Compound  Symmetry  Case  Method  Result
SnGeBi4Te8  -  sheet, -1% uniaxial strain in its plane, at right angles to a shortest lattice vector  DFT-LDA  strain energy E_s 0.590 meV atom⁻¹; in-plane uniaxial stress (+ tensile, − compressive) -0.828 N/m
ordered Na₀.₅Li₀.₅O₄Cl  Amm2, orthorhombic  -1.2% biaxial strain in the (100) plane  PET-OMat-S (machine-learned potential)  strain energy E_s 0.540 meV atom⁻¹; mean in-plane stress (negative in compression) -0.570 GPa
Li2TaNbO6  R3  +1.2% uniaxial strain along [0001]  MACE-MPA-0 (machine-learned potential)  strain energy E_s 0.904 meV atom⁻¹; uniaxial stress σ (positive in tension) 2.224 GPa
cubic BaTiO₃  Pm-3m, cubic  +1.6% biaxial strain in the (001) plane, other dimensions held  DFT (PBE)  strain energy E_s 6.716 meV atom⁻¹; mean in-plane stress (negative in compression) 5.604 GPa
Co₃Cu₂  P-3m1, trigonal  +1.2% uniaxial strain along [0001]  MEAM (force field)  strain energy E_s 1.166 meV atom⁻¹; uniaxial stress σ (positive in tension) 2.733 GPa
RuPdGe₂  Pmn2₁, orthorhombic  +0.75% biaxial strain in the (100) plane  RPBE  strain energy E_s 1.423 meV atom⁻¹; mean in-plane stress (negative in compression) 1.957 GPa
rutile TiO2  P42/mnm  +3.6% biaxial strain in the (001) plane  r2SCAN meta-GGA  strain energy E_s 27.91 meV atom⁻¹; mean in-plane stress (negative in compression) 11.83 GPa
PtSSe  -  ultrathin sheet, +0.8% biaxial strain in its plane  rev-vdW-DF2  strain energy E_s 1.585 meV atom⁻¹; mean in-plane 2D stress (positive = tensile) 0.809 N/m